Computed values

orthorhombic PbRb₂O₃ in Cmcm, no. 63 (ε = +1.6% along [100], all other strain components zero) was studied in PBEsol, where its mean distance to the nearest neighbour equals 2.324 Å, its shortest distance from Pb to its first shell of neighbours equals 2.034 Å and its longest distance from Pb to its first shell of neighbours equals 2.195 Å. Within AM05, rhombohedral ordered CdSe₀.₅Te₀.₅ in R3m, no. 160 (remark: without LO-TO splitting) is found to have a top optical phonon of 180 cm-1. Cu2InGaSe4 in I-4 (+3% shear strain between [001] and [100]) was studied in PBEsol, where its energy relative to the unstrained cell equals 2.216 meV/atom and its shear stress equals 1.049 GPa. Within PBEsol, Sr2ZrTiO6 in Amm2 (at 2 GPa) (remark: doubtful) is found to have a hole mass (harmonic mean over directions) of 1.361 m_e.